- beta-pyrochlore RbOs2O6: BEEF-vdW spin moment of Os 0.00 μB